Computed values

At the r2SCAN meta-GGA level, an O atom (bonded to 1 In and 2 Zn; to 1 In, 1 Ga and 2 Zn without the defect; 3.46 Å from the defect) at an O vacancy holding one H (charge -1; as H on metal; the missing O was bonded to 1 In, 2 Ga and 1 Zn; nearest metals Zn at 1.6 Å, In at 2.0 Å, Ga at 2.3 Å, In at 3.2 Å and Ga at 3.4 Å) in amorphous InGaZnO4 of low density (5.24 g/cm³) (remark: such values missed their lab check; a learned potential made the glass; it may ionize in a larger cell; metals trap two of the electrons, and in HSE06 such forms are almost never as stable as charge +1) shows a C_Q(¹⁷O) of 4.25 MHz and an electric-field-gradient (EFG) asymmetry η of 0.17.
According to r2SCAN meta-GGA, an O atom (bonded to 1 Ga and 3 Zn; 3.55 Å from the defect) at interstitial H (charge -1; as a hydroxyl; nearest metals Ga at 2.3 Å, Ga at 2.5 Å, Ga at 2.6 Å, Zn at 3.1 Å and Zn at 3.1 Å) in amorphous Ga-Zn oxide (Ga:Zn = 1:2) (remark: such values missed their lab check; a learned potential made the glass; metals trap two of the electrons, and in HSE06 such forms are almost never as stable as charge +1) has a C_Q(¹⁷O) of -3.00 MHz and an electric-field-gradient (EFG) asymmetry η of 0.60.
At the LAK on r2SCAN geometries level, an O atom (bonded to 3 In and 1 Zn; 3.03 Å from the defect) at an O vacancy holding one H (charge -1; as H on metal; the missing O was bonded to 2 In and 2 Ga; nearest metals In at 2.0 Å, In at 2.3 Å, Ga at 2.3 Å, Ga at 2.3 Å and In at 2.9 Å) in amorphous In-Ga-Zn oxide (In:Ga:Zn = 3:2:1) (remark: such values missed their lab check; a learned potential made the glass; it may ionize in a larger cell; metals trap two of the electrons, and in HSE06 such forms are almost never as stable as charge +1) shows a C_Q(¹⁷O) of -1.76 MHz.
At the r2SCAN meta-GGA level, an O atom (bonded to 1 In and 2 Zn; 3.84 Å from the defect) at interstitial H (charge -1; as a hydroxyl; nearest metals Zn at 2.4 Å, Zn at 2.5 Å, Ga at 2.5 Å, Zn at 2.8 Å and In at 3.1 Å) in amorphous oxide with a metal composition of In:Ga:Zn = 1:3:2 (remark: such values missed their lab check; a learned potential made the glass; metals trap two of the electrons, and in HSE06 such forms are almost never as stable as charge +1; includes a lasting rearrangement of the glass) shows a C_Q(¹⁷O) of 5.53 MHz and an electric-field-gradient (EFG) asymmetry η of 0.54.
At the HSE06 on r2SCAN geometries level, an O atom (bonded to 3 Ga; 3.76 Å from the defect) at interstitial H (charge -1; as a hydroxyl; nearest metals Ga at 2.4 Å, Ga at 2.7 Å, In at 2.7 Å, Ga at 2.9 Å and Ga at 3.6 Å) in In-Ga-O in the amorphous phase (In:Ga at. ratio 1:5) (remark: such values missed their lab check; a learned potential made the glass; metals trap two of the electrons, and in HSE06 such forms are almost never as stable as charge +1; includes a lasting rearrangement of the glass) shows a C_Q(¹⁷O) of 5.38 MHz.
According to r2SCAN with semicore states, an O atom (bonded to 3 In and 1 Zn at 2.07 to 2.18 Å) in amorphous In-Ga-Zn oxide (In:Ga:Zn = 5:1:3) (defect-free, quenched sample 4) (remark: such values missed their lab check; a learned potential made the glass; the sign means little, as η is near 1) has a C_Q(¹⁷O) of -2.18 MHz.
According to LAK on r2SCAN geometries, an O atom (of a hydroxyl; neighbours In at 2.10 Å (which has 5 O), In at 2.17 Å (5 O), In at 2.27 Å (6 O); H at 0.997 Å; 1.0 Å from the defect) at interstitial H (charge +1; as a hydroxyl; nearest metals In at 2.4 Å, In at 2.5 Å, Ga at 2.6 Å, In at 2.8 Å and In at 3.0 Å) in amorphous In-Ga-Zn oxide (In:Ga:Zn = 2:1:1) (remark: such values missed their lab check; a learned potential made the glass) has a C_Q(¹⁷O) of -5.30 MHz and an electric-field-gradient (EFG) asymmetry η of 0.68.
According to HSE06 on r2SCAN geometries, an O atom (bonded to 2 Ga and 2 Zn at 1.88 to 2.10 Å) in amorphous oxide with a metal composition of In:Ga:Zn = 1:3:6 (pristine, quenched model 2) (remark: such values missed their lab check; a learned potential made the glass) has a C_Q(¹⁷O) of 2.93 MHz.
At the LAK on r2SCAN geometries level, an O atom (bonded to 3 In; 2.89 Å from the defect) at interstitial H (charge +1; as a hydroxyl; nearest metals In at 2.5 Å, In at 2.6 Å, Zn at 2.8 Å, In at 3.1 Å and Ga at 3.3 Å) in amorphous oxide with a metal composition of In:Ga:Zn = 10:1:1 (remark: such values missed their lab check; a learned potential made the glass) shows a C_Q(¹⁷O) of 4.04 MHz.
According to LAK on r2SCAN geometries, an O atom (bonded to 1 In and 4 Zn; to 1 In and 3 Zn without the defect; 3.57 Å from the defect) at an O vacancy holding two H (charge +2; as one H on metal and a hydroxyl; the missing O was bonded to 2 In and 2 Zn; nearest metals Zn at 1.8 Å, Zn at 2.3 Å, In at 2.5 Å, In at 2.6 Å and Zn at 2.8 Å) in amorphous In-Zn oxide (In:Zn = 1:3) (remark: such values missed their lab check; a learned potential made the glass) has a C_Q(¹⁷O) of 1.42 MHz.
At the LAK on r2SCAN geometries level, an O atom (bonded to 4 In; 3.65 Å from the defect) at interstitial H (charge +1; as a hydroxyl; nearest metals In at 2.4 Å, In at 2.5 Å, In at 2.6 Å, In at 2.8 Å and In at 3.3 Å) in amorphous In-Zn oxide (In:Zn = 5:1) (remark: such values missed their lab check; a learned potential made the glass) shows a C_Q(¹⁷O) of -2.83 MHz.
At the LAK on r2SCAN geometries level, an O atom (bonded to 2 In and 2 Ga at 1.84 to 2.53 Å) in amorphous oxide with a metal composition of In:Ga:Zn = 2:3:1 (pristine, quenched model 1) (remark: such values missed their lab check; a learned potential made the glass) shows a C_Q(¹⁷O) of 3.74 MHz.